Simulation summary

Calculations on RuPSe [No. 14] (+2.25% biaxial strain in the (001) plane) with MN12-SX yield a calculated band-gap energy of 1.05 eV. With rev-vdW-DF2, we obtain for CdAgCaSi2 [No. 119] a DOS within ~0.2 eV of E_F of 0.190 states/eV per atom. With MS2, we obtain for Ba2SiGe [Amm2] a DOS within ~0.2 eV of E_F of 0.296 states/eV per atom. Calculations on Cu2NiSi [No. 139] with MACE-MPA-0 (machine-learned potential) yield an incompressibility of 166 GPa.